DFT results

Ba$_{3}$SiO$_{5}$(110) deposited on Sr$_{2}$Sn(100) by r2SCAN+rVV10 with HSE06 band edges → valence-band offset (Ba$_{3}$SiO$_{5}$ minus Sr$_{2}$Sn) -3.39 eV, conduction-band offset (Ba$_{3}$SiO$_{5}$ minus Sr$_{2}$Sn) 1.02 eV
F-43m GaP(110) on P-4m2 AlGaAs2(100) [zincblende (110)], fit 3 by r2SCAN+rVV10 with dielectric-dependent hybrid r2SCAN band edges (remark: this method missed its lab check) → valence-band offset (GaP minus AlGaAs$_{2}$) -0.18 eV, conduction-band offset (GaP minus AlGaAs$_{2}$) 0.27 eV
MgGeAs$_{2}$(001) deposited on CdSnAs$_{2}$(100) by HSE06 (remark: not checked against measurements) → valence-band offset (MgGeAs$_{2}$ minus CdSnAs$_{2}$) -0.27 eV, conduction-band offset (MgGeAs$_{2}$ minus CdSnAs$_{2}$) 1.07 eV
Pnma K2SO4(001) on I-42m Zr3GeO8(101) by r2SCAN+rVV10 with HSE06 band edges → valence-band offset (K$_{2}$SO$_{4}$ minus Zr$_{3}$GeO$_{8}$) -0.90 eV, conduction-band offset (K$_{2}$SO$_{4}$ minus Zr$_{3}$GeO$_{8}$) 0.97 eV